Relaxed structures from a DFT study of interstitial Ti at the 90° Shockley partial in Ge (Fd-3m)

They can include metastable forms and reference structures, such as a clean host or a free molecule. Learned potentials proposed many of the starting structures, and made any amorphous part.

The defect in the dipole's cell (Ge576Ti), relaxed in r2SCAN:
577
Lattice="19.6782 -19.7375 0.0104 21.9969 19.7375 -0.0297 0 0 16.0607" pbc="T T T"
Ge 20.516 -16.855 0.017
Ge 22.795 -16.021 0.015
Ge 22.7 -13.565 0.01
Ge 15.76 -13.544 0.008
Ge 18.074 -12.725 0.011
Ge 24.976 -12.704 0.006
Ge 11.015 -10.299 0.012
Ge 18.031 -10.259 0.009
Ge 24.938 -10.266 0.002
Ge 20.35 -9.446 0.007
Ge 20.371 -6.984 0.008
Ge 29.54 -6.265 0.017
Ge 8.615 -6.15 0.009
Ge 15.731 -6.155 0.002
Ge 22.692 -6.163 0.002
Ge 29.564 -3.841 0.015
Ge 8.529 -3.673 0
Ge 15.829 -3.686 0.003
Ge 22.788 -3.702 0.005
Ge 36.299 -3.741 0.021
Ge 31.851 -3.009 0.039
Ge 3.833 -2.882 0.022
Ge 18.2 -2.876 0.003
Ge 25.112 -2.871 -0.01
Ge 18.511 -0.423 0.011
Ge 38.306 -0.417 -0.014
Ge 1.146 0.417 0.035
Ge 20.843 0.42 -0.006
Ge 7.679 2.916 -0.004
Ge 21.154 2.872 0.003
Ge 35.561 2.882 -0.014
Ge 14.361 3.02 0.018
Ge 30.688 3.495 0.039
Ge 23.505 3.698 0.002
Ge 37.866 3.728 -0.017
Ge 16.663 3.768 0.004
Ge 30.684 6.024 0.014
Ge 16.725 6.204 0.005
Ge 23.617 6.16 -0.001
Ge 33.02 6.934 -0.01
Ge 19.029 7.013 -0.001
Ge 25.963 6.962 0.003
Ge 25.99 9.433 -0.002
Ge 19.049 9.462 0
Ge 28.326 10.242 0.006
Ge 14.462 10.257 0.015
Ge 21.354 10.286 -0.006
Ge 14.434 12.691 0.035
Ge 21.316 12.743 -0.007
Ge 28.296 12.724 -0.005
Ge 16.708 13.548 0.003
Ge 23.623 13.563 -0.009
Ge 23.526 16.023 -0.009
Ge 18.886 16.854 -0.001
Ge 3.508 -0.416 0.084
Ge 7.953 0.446 0.074
Ge 13.918 0.644 0.276
Ge 11.602 0.65 1.309
Ge 11.046 3.004 1.844
Ge 12.198 -6.085 1.944
Ge 12.232 -3.58 1.877
Ge 8.723 7.067 1.938
Ge 17.064 -16.839 2.025
Ge 19.357 -16.01 2.026
Ge 19.246 -13.553 2.02
Ge 26.131 -13.527 1.999
Ge 14.566 -12.738 2.02
Ge 21.546 -12.734 2.016
Ge 14.532 -10.26 2.01
Ge 21.5 -10.279 2.013
Ge 28.379 -10.248 1.981
Ge 23.8 -9.453 2.013
Ge 30.697 -9.501 2.003
Ge 9.845 -9.445 2.023
Ge 16.863 -9.438 2.02
Ge 30.681 -7.083 2.005
Ge 16.883 -6.966 2.023
Ge 23.808 -7.006 2.013
Ge 9.846 -6.934 2.012
Ge 19.224 -6.159 2.019
Ge 26.116 -6.212 2.002
Ge 26.147 -3.769 2.011
Ge 5.037 -3.695 2.035
Ge 19.321 -3.695 2.023
Ge 21.666 -2.869 2.013
Ge 28.43 -2.939 2
Ge 35.173 -2.879 2.029
Ge 7.357 -2.83 2.045
Ge 14.674 -2.816 1.989
Ge 21.936 -0.413 2.007
Ge 28.741 -0.438 1.989
Ge 34.896 -0.42 1.96
Ge 17.482 0.425 2.04
Ge 24.298 0.409 1.964
Ge 39.394 0.435 1.993
Ge 32.018 2.723 2.038
Ge 4.274 2.885 2.017
Ge 17.72 2.882 2.015
Ge 24.659 2.857 2
Ge 27.064 3.629 1.994
Ge 20.042 3.709 2.011
Ge 34.323 3.669 2.002
Ge 6.518 3.768 1.982
Ge 13.275 3.9 1.998
Ge 27.141 6.11 1.998
Ge 34.241 6.141 1.996
Ge 20.15 6.167 2.006
Ge 13.304 6.305 2.009
Ge 29.512 6.883 2.021
Ge 15.613 7.038 2.011
Ge 22.472 6.994 2.004
Ge 29.521 9.398 2.007
Ge 15.615 9.466 2.018
Ge 22.504 9.456 2.003
Ge 17.906 10.29 2.006
Ge 24.827 10.274 2.001
Ge 17.866 12.735 2.005
Ge 24.799 12.742 2.001
Ge 20.154 13.565 2.001
Ge 27.121 13.571 2.001
Ge 20.055 16.017 1.998
Ge 22.336 16.851 1.995
Ge 22.035 19.316 2
Ge 32.958 -6.252 2.057
Ge 32.944 -3.813 2.121
Ge 15.171 -0.384 2.084
Ge 32.55 0.303 2.097
Ge 4.679 0.433 2.092
Ge 7.091 -0.358 2.2
Ti 30.917 -1.576 2.268
Ge 11.739 -0.357 3.61
Ge 11.129 -2.767 3.912
Ge 9.893 3.855 3.865
Ge 9.879 6.278 3.922
Ge 20.526 -16.848 4.036
Ge 22.804 -16.009 4.035
Ge 15.765 -13.552 4.028
Ge 22.7 -13.558 4.025
Ge 18.078 -12.73 4.029
Ge 24.987 -12.727 4.018
Ge 11.012 -10.308 4.028
Ge 18.035 -10.268 4.024
Ge 24.943 -10.283 4.016
Ge 20.352 -9.452 4.022
Ge 27.237 -9.466 3.998
Ge 13.341 -9.428 4.01
Ge 20.373 -6.993 4.022
Ge 27.23 -7.037 4.012
Ge 13.35 -6.924 3.988
Ge 29.543 -6.295 3.999
Ge 22.689 -6.166 4.021
Ge 8.684 -6.062 4.03
Ge 15.712 -6.128 4.029
Ge 29.54 -3.877 4.009
Ge 22.782 -3.709 4.019
Ge 36.324 -3.737 4.02
Ge 15.782 -3.647 4.037
Ge 8.671 -3.54 4.025
Ge 3.805 -2.891 4.033
Ge 18.174 -2.862 4.033
Ge 25.099 -2.884 4.026
Ge 3.484 -0.425 4.04
Ge 25.319 -0.426 4.003
Ge 38.316 -0.413 4.005
Ge 27.635 0.344 4.002
Ge 1.159 0.425 4.02
Ge 20.841 0.421 4.044
Ge 35.988 0.431 3.956
Ge 28.191 2.766 4.017
Ge 14.296 2.909 3.981
Ge 21.163 2.874 4.017
Ge 35.563 2.879 4.009
Ge 7.628 3.015 4.016
Ge 16.609 3.713 4.017
Ge 23.515 3.699 4.005
Ge 37.868 3.724 4.008
Ge 30.684 5.985 4.027
Ge 16.704 6.166 4.016
Ge 23.627 6.165 4.006
Ge 33.015 6.92 4.006
Ge 19.013 6.989 4.012
Ge 25.976 6.971 3.998
Ge 12.167 7.071 4.015
Ge 19.04 9.442 4.009
Ge 12.16 9.49 4.02
Ge 26.008 9.451 4.002
Ge 14.467 10.263 4.024
Ge 21.344 10.272 4.01
Ge 28.35 10.276 4.003
Ge 14.446 12.693 4.041
Ge 21.308 12.73 4.008
Ge 28.343 12.777 4.002
Ge 16.718 13.552 4.012
Ge 23.612 13.552 4.006
Ge 23.507 16.011 4.003
Ge 18.908 16.857 4.008
Ge 18.478 -0.407 4.092
Ge 14.032 0.447 4.064
Ge 30.692 3.434 4.052
Ge 31.843 -3.075 4.246
Ge 8.055 0.627 4.303
Ge 31.102 -0.608 4.646
Ge 10.363 0.64 5.346
Ge 28.883 -0.624 5.866
Ge 10.928 2.981 5.872
Ge 19.352 -16.018 6.048
Ge 19.244 -13.559 6.041
Ge 26.13 -13.512 6.04
Ge 14.563 -12.739 6.03
Ge 21.544 -12.738 6.037
Ge 14.531 -10.262 6.016
Ge 21.497 -10.283 6.033
Ge 28.388 -10.259 6.001
Ge 9.841 -9.451 6.033
Ge 23.798 -9.459 6.024
Ge 30.686 -9.455 6.029
Ge 16.863 -9.445 6.028
Ge 16.887 -6.976 6.026
Ge 23.808 -7.014 6.027
Ge 30.673 -7.03 6.038
Ge 9.844 -6.944 6.034
Ge 19.226 -6.166 6.028
Ge 26.111 -6.211 6.02
Ge 12.19 -6.093 6.011
Ge 26.168 -3.781 6.025
Ge 5.02 -3.718 6.029
Ge 19.329 -3.705 6.028
Ge 12.217 -3.589 5.987
Ge 28.46 -3.003 6.008
Ge 21.672 -2.874 6.029
Ge 35.204 -2.898 6.026
Ge 7.319 -2.827 6.021
Ge 21.95 -0.42 6.04
Ge 34.921 -0.433 5.951
Ge 24.275 0.421 6.021
Ge 39.434 0.429 6.006
Ge 4.279 2.898 6.032
Ge 17.705 2.875 6.029
Ge 24.644 2.868 6.015
Ge 13.238 3.744 5.998
Ge 20.037 3.702 6.022
Ge 27.033 3.666 6.002
Ge 34.325 3.663 6.03
Ge 6.528 3.791 6.045
Ge 27.125 6.137 6.009
Ge 34.239 6.138 6.015
Ge 13.274 6.189 6.005
Ge 20.147 6.164 6.02
Ge 29.494 6.909 6.006
Ge 8.739 7.046 5.957
Ge 15.579 6.996 6.02
Ge 22.473 6.984 6.015
Ge 15.598 9.438 6.029
Ge 22.503 9.446 6.015
Ge 29.513 9.412 6.006
Ge 17.897 10.262 6.014
Ge 24.827 10.26 6.012
Ge 17.868 12.708 6.009
Ge 24.792 12.728 6.01
Ge 20.154 13.557 6.016
Ge 27.112 13.551 6.008
Ge 20.062 16.013 6.015
Ge 22.346 16.851 6.016
Ge 22.093 19.323 6.019
Ge 17.057 -16.85 6.051
Ge 32.985 -6.292 6.075
Ge 14.627 -2.814 6.071
Ge 6.808 -0.388 6.13
Ge 4.507 0.429 6.074
Ge 17.308 0.432 6.103
Ge 32.006 2.76 6.105
Ge 33.012 -3.877 6.191
Ge 14.885 -0.345 6.207
Ge 32.6 0.335 6.324
Ge 10.229 -0.391 7.623
Ge 10.849 -2.804 7.918
Ge 27.831 0.344 7.893
Ge 9.895 3.841 7.912
Ge 15.746 -13.562 8.044
Ge 22.708 -13.558 8.044
Ge 18.064 -12.734 8.046
Ge 24.984 -12.693 8.04
Ge 11.01 -10.302 8.044
Ge 18.025 -10.268 8.042
Ge 24.951 -10.252 8.035
Ge 13.346 -9.455 8.025
Ge 20.346 -9.449 8.039
Ge 27.251 -9.436 8.009
Ge 13.375 -6.967 8.002
Ge 20.37 -6.987 8.041
Ge 27.264 -6.997 8.025
Ge 15.728 -6.158 8.035
Ge 22.692 -6.163 8.036
Ge 29.57 -6.197 8.047
Ge 8.613 -6.149 8.038
Ge 29.594 -3.756 8.042
Ge 36.332 -3.788 8.019
Ge 8.527 -3.672 8.03
Ge 15.828 -3.688 8.036
Ge 22.793 -3.702 8.039
Ge 18.198 -2.877 8.037
Ge 25.121 -2.878 8.029
Ge 18.511 -0.424 8.046
Ge 25.442 -0.427 7.981
Ge 38.342 -0.43 8.002
Ge 20.843 0.421 8.033
Ge 36.027 0.376 7.957
Ge 28.195 2.8 7.99
Ge 35.539 2.82 8.036
Ge 7.68 2.915 8.027
Ge 21.156 2.873 8.032
Ge 14.361 3.02 8.047
Ge 30.622 3.566 8.028
Ge 23.509 3.698 8.027
Ge 37.841 3.71 8.031
Ge 16.663 3.77 8.032
Ge 30.656 6.068 8.02
Ge 16.725 6.207 8.03
Ge 23.618 6.16 8.026
Ge 9.871 6.262 7.965
Ge 33.002 6.929 8.015
Ge 12.168 7.039 8.004
Ge 19.03 7.015 8.027
Ge 25.965 6.961 8.023
Ge 25.989 9.432 8.023
Ge 12.161 9.461 8.01
Ge 19.049 9.464 8.028
Ge 14.466 10.242 8.044
Ge 28.327 10.235 8.021
Ge 21.356 10.282 8.024
Ge 21.318 12.738 8.024
Ge 28.295 12.719 8.018
Ge 16.723 13.513 8.014
Ge 23.625 13.559 8.022
Ge 23.527 16.019 8.023
Ge 18.905 16.84 8.021
Ge 20.528 -16.854 8.056
Ge 22.804 -16.016 8.051
Ge 3.835 -2.886 8.056
Ge 3.522 -0.418 8.129
Ge 1.169 0.418 8.091
Ge 7.952 0.446 8.105
Ge 14.444 12.669 8.074
Ge 31.903 -2.991 8.173
Ge 13.917 0.644 8.306
Ge 32.478 -0.646 8.622
Ge 11.601 0.65 9.337
Ge 34.761 -0.624 9.777
Ge 12.23 -3.578 9.907
Ge 11.046 3.002 9.873
Ge 26.133 -13.529 10.031
Ge 14.51 -12.796 10.048
Ge 21.546 -12.731 10.047
Ge 14.504 -10.298 10.04
Ge 21.506 -10.274 10.043
Ge 28.379 -10.252 10.012
Ge 30.691 -9.499 10.028
Ge 23.808 -9.439 10.043
Ge 30.68 -7.082 10.034
Ge 23.83 -6.987 10.041
Ge 9.844 -6.931 10.041
Ge 19.216 -6.169 10.05
Ge 26.138 -6.168 10.032
Ge 12.196 -6.084 9.974
Ge 26.227 -3.715 10.036
Ge 35.212 -3.011 10.037
Ge 21.667 -2.873 10.045
Ge 14.672 -2.815 10.02
Ge 21.945 -0.416 10.041
Ge 28.743 -0.444 9.991
Ge 24.312 0.407 10.002
Ge 39.371 0.419 10.033
Ge 4.279 2.883 10.05
Ge 17.722 2.885 10.045
Ge 24.655 2.859 10.029
Ge 34.178 3.525 10.024
Ge 27.052 3.641 10.023
Ge 20.045 3.712 10.042
Ge 6.521 3.767 10.013
Ge 13.275 3.899 10.027
Ge 34.166 6.049 10.019
Ge 27.132 6.121 10.028
Ge 20.15 6.171 10.038
Ge 13.303 6.304 10.037
Ge 29.496 6.912 10.047
Ge 15.615 7.032 10.041
Ge 22.475 6.993 10.035
Ge 8.723 7.065 9.968
Ge 29.512 9.415 10.034
Ge 15.618 9.457 10.05
Ge 22.504 9.455 10.035
Ge 17.907 10.286 10.039
Ge 24.829 10.271 10.032
Ge 17.866 12.73 10.039
Ge 24.799 12.738 10.033
Ge 20.155 13.558 10.033
Ge 27.123 13.562 10.031
Ge 20.055 16.008 10.03
Ge 22.335 16.846 10.029
Ge 22.023 19.309 10.042
Ge 17.06 -16.854 10.055
Ge 19.354 -16.014 10.058
Ge 19.245 -13.557 10.05
Ge 16.842 -9.463 10.051
Ge 9.841 -9.441 10.051
Ge 16.872 -6.983 10.054
Ge 32.971 -6.3 10.108
Ge 5.037 -3.703 10.068
Ge 19.32 -3.701 10.055
Ge 28.539 -2.91 10.063
Ge 7.356 -2.832 10.077
Ge 15.169 -0.383 10.115
Ge 4.686 0.431 10.133
Ge 17.479 0.428 10.07
Ge 31.707 2.76 10.101
Ge 32.959 -3.885 10.16
Ge 7.096 -0.36 10.235
Ge 31.051 0.359 10.286
Ge 11.739 -0.357 11.64
Ge 11.128 -2.766 11.942
Ge 35.756 0.35 11.893
Ge 9.894 3.851 11.895
Ge 15.736 -13.582 12.049
Ge 24.985 -12.73 12.047
Ge 24.941 -10.286 12.045
Ge 20.346 -9.459 12.05
Ge 27.232 -9.467 12.026
Ge 13.337 -9.428 12.038
Ge 20.374 -6.997 12.05
Ge 27.228 -7.04 12.037
Ge 13.35 -6.924 12.016
Ge 29.536 -6.306 12.034
Ge 22.693 -6.164 12.047
Ge 22.797 -3.707 12.046
Ge 25.119 -2.879 12.041
Ge 25.361 -0.423 12.036
Ge 38.176 -0.433 11.985
Ge 27.696 0.36 12.037
Ge 35.498 2.826 12.007
Ge 14.297 2.911 12.012
Ge 21.165 2.875 12.049
Ge 7.63 3.012 12.047
Ge 16.61 3.713 12.049
Ge 23.52 3.699 12.041
Ge 37.822 3.686 12.018
Ge 16.705 6.166 12.049
Ge 23.628 6.165 12.04
Ge 9.879 6.273 11.951
Ge 33.004 6.925 12.034
Ge 19.012 6.993 12.046
Ge 25.977 6.972 12.037
Ge 12.165 7.068 12.042
Ge 19.037 9.448 12.047
Ge 12.156 9.484 12.045
Ge 26.008 9.451 12.037
Ge 21.344 10.272 12.044
Ge 28.35 10.274 12.043
Ge 21.305 12.73 12.043
Ge 28.343 12.775 12.037
Ge 23.611 13.55 12.039
Ge 23.503 16.008 12.037
Ge 18.898 16.852 12.036
Ge 20.528 -16.853 12.063
Ge 22.804 -16.012 12.063
Ge 22.7 -13.561 12.054
Ge 18.057 -12.749 12.053
Ge 11.01 -10.304 12.053
Ge 18.025 -10.282 12.052
Ge 8.684 -6.062 12.061
Ge 15.71 -6.129 12.058
Ge 29.56 -3.901 12.051
Ge 36.327 -3.764 12.073
Ge 15.782 -3.647 12.066
Ge 8.671 -3.54 12.056
Ge 3.803 -2.896 12.065
Ge 18.173 -2.861 12.061
Ge 3.478 -0.429 12.073
Ge 18.477 -0.406 12.12
Ge 1.148 0.42 12.055
Ge 14.031 0.448 12.095
Ge 20.841 0.422 12.07
Ge 28.166 2.801 12.065
Ge 30.605 3.579 12.134
Ge 30.651 6.076 12.086
Ge 14.47 10.237 12.062
Ge 14.449 12.657 12.084
Ge 16.714 13.531 12.056
Ge 31.797 -3.013 12.153
Ge 8.061 0.625 12.336
Ge 31.252 -0.644 12.524
Ge 10.366 0.64 13.379
Ge 29.008 -0.632 13.866
Ge 10.93 2.982 13.904
Ge 14.532 -10.259 14.043
Ge 28.384 -10.266 14.026
Ge 26.118 -6.196 14.044
Ge 12.191 -6.091 14.04
Ge 12.218 -3.588 14.016
Ge 28.493 -3.008 14.041
Ge 34.89 -0.459 14.032
Ge 24.283 0.419 14.042
Ge 39.339 0.414 14.001
Ge 13.238 3.745 14.03
Ge 34.324 3.68 14.039
Ge 13.274 6.19 14.035
Ge 34.241 6.152 14.037
Ge 8.737 7.041 13.984
Ge 22.473 6.984 14.048
Ge 22.503 9.447 14.048
Ge 24.827 10.26 14.046
Ge 24.792 12.728 14.043
Ge 20.146 13.564 14.05
Ge 27.112 13.551 14.042
Ge 22.336 16.852 14.047
Ge 22.033 19.319 14.029
Ge 17.04 -16.856 14.058
Ge 19.34 -16.025 14.065
Ge 19.237 -13.564 14.063
Ge 26.128 -13.515 14.069
Ge 14.565 -12.736 14.055
Ge 21.54 -12.741 14.062
Ge 21.497 -10.283 14.06
Ge 23.799 -9.456 14.051
Ge 30.685 -9.47 14.059
Ge 9.843 -9.449 14.065
Ge 16.865 -9.444 14.056
Ge 30.667 -7.051 14.063
Ge 16.889 -6.975 14.053
Ge 23.813 -7.006 14.054
Ge 9.845 -6.943 14.064
Ge 32.97 -6.286 14.095
Ge 19.229 -6.165 14.055
Ge 32.961 -3.866 14.11
Ge 26.184 -3.755 14.053
Ge 5.02 -3.719 14.061
Ge 19.333 -3.704 14.054
Ge 21.677 -2.872 14.052
Ge 35.17 -2.917 14.071
Ge 7.32 -2.828 14.052
Ge 14.627 -2.812 14.1
Ge 21.956 -0.419 14.061
Ge 4.509 0.428 14.1
Ge 17.307 0.432 14.131
Ge 31.999 2.808 14.093
Ge 4.279 2.895 14.06
Ge 17.706 2.875 14.06
Ge 24.645 2.868 14.057
Ge 20.037 3.702 14.053
Ge 27.031 3.67 14.063
Ge 6.528 3.788 14.074
Ge 27.124 6.141 14.055
Ge 20.147 6.164 14.052
Ge 29.488 6.927 14.085
Ge 15.58 6.992 14.057
Ge 15.599 9.432 14.069
Ge 29.51 9.424 14.061
Ge 17.893 10.268 14.057
Ge 17.86 12.718 14.06
Ge 20.049 16.022 14.052
Ge 6.81 -0.389 14.16
Ge 14.884 -0.344 14.236
Ge 32.602 0.394 14.21
Ge 10.231 -0.391 15.655
Ge 10.85 -2.805 15.949
Ge 27.842 0.322 15.919
Ge 9.895 3.842 15.943
Ge 27.237 -9.459 16.035
Ge 13.378 -6.963 16.03
Ge 27.234 -7.028 16.049
Ge 31.317 -0.543 16.033
Ge 25.442 -0.421 16.006
Ge 35.989 0.431 16.016
Ge 28.221 2.779 16.036
Ge 9.87 6.263 15.995
Ge 12.169 7.039 16.037
Ge 12.162 9.46 16.042
Ge 13.352 -9.451 16.054
